First-principles data

r2SCAN+rVV10 gives Sr3As4O12Br2 (space group P-3) an E_f of -2.04 eV per atom.

r²SCAN gives the (-111) surface of Rb4KBaMg8Ga8(NO)F48·2H2O (space group P1) an E_surf of 0.49 J m⁻².

HSE06 with independent particles predicts that Ba2ZrTiO6 (space group Fm-3m) (wavelength: 589) has an α_HSE06(589 nm) of 0 per μm, a HSE06 high-frequency dielectric constant in the independent-particle approximation of 4.43 and a V_d (HSE06 bands) of 27.2.

r²SCAN gives Ta2Ni8Cu2Zn5Al3 (space group P4mm) a compression modulus of 172 GPa.

r²SCAN predicts that Sr3TaO5 (space group P3) (remark: the magnetic order is undecided) has a largest local moment of 0.07 Bohr magnetons, a μ_0M of 0.03 T and a Fermi-level spin polarization magnitude of 85 %.

r2SCAN+rVV10 gives LaAlSiS5 (space group P21/c) an E_f of -1.48 eV per atom.

r²SCAN predicts that Y3WN5 (space group P-43m) has an E_f of -1.37 eV per atom.

r2SCAN+U+rVV10 predicts that iron(III) oxybromide (space group Pmmn) has a net magnetic moment per magnetic atom with unconstrained spin directions of 0.00 Bohr magnetons.

r²SCAN gives TmSc3O6 (space group Pnma) (remark: 4f moments left out) a net spin moment of 0.00 Bohr magnetons per atom.

r²SCAN gives the (11-2) surface of Zr3NbMo4N8 (space group Pm) an E_surf of 1.94 J m⁻².

r2SCAN+DMFT at 600 K with a fixed double counting, paramagnetic gives Ti4Mn4Al (space group I4mm) a DMFT spectral gap in the paramagnetic state of 0.0 eV, a largest equal-time local moment ⟨m_z²⟩^(1/2) from dynamical mean-field theory (DMFT) of 2.29 Bohr magnetons and a maximum persistent local moment μ_loc (one Cartesian component, paramagnetic DMFT) of 1.30 Bohr magnetons.

r²SCAN gives Li3ScNi2 (space group P6/mmm) an E_f of 0.03 eV per atom.

r2SCAN+U gives RbU2O6 (space group P4mm) a modulus of rigidity (G) of 62 GPa and an E-modulus of 164 GPa.

r²SCAN predicts that Bi6IrO12 (space group R-3) has a crystallographic density D_x of 9.44 g/cm³, a formation energy with respect to competing phases of 17 meV/atom and an energy of cohesion of 4.07 eV per atom.

r²SCAN predicts that the (001) surface of Ni2Pd7Sb (space group C2/m) has a workfunction of 4.64 eV.

r²SCAN gives Ba2SmOsO6 (space group Fm-3m) a cell volume per atom of 15.2 Å^3/atom.